compound & symmetry & case & method & remark & result \\
\hline
Ti$_{2}$Al$_{3}$ & I4/mmm, No. 139 & - & PET-OMAD-S (machine-learned potential) & - & shear modulus (VRH average) 36.83 GPa; VRH-averaged elastic modulus E 97.38 GPa; elastic stiffness c11 163.3 GPa; elastic stiffness c12 51.79 GPa; elastic stiffness c13 46.58 GPa; elastic stiffness c33 208.1 GPa \\
MgPt$_{7}$Ge$_{2}$Bi$_{2}$ & Fmmm, No. 69 & Sb$_{\mathrm{Ge}}$ center, on 1 of 4 sublattice sites & hybrid DFT (HSE06) & - & near-Fermi-level density of states (DOS, window half-width ≈ 0.4 eV) 0.408 states/eV per atom \\
Na$_{5}$InO$_{4}$ & Pmmn, No. 59 & - & MACE-MPA-0 (machine-learned potential) & - & volume 16 Å³/atom \\
In2Ga2P3As & Fmm2 & neutral As vacancy, 32-atom cell & DFT-PBEsol & doubtful: the moment doesn't fit the electron count, so bands are partly filled on this k-mesh & computed largest gap near E$_{F}$ 0.357 eV; computed HOMO-LUMO gap 0.000 eV \\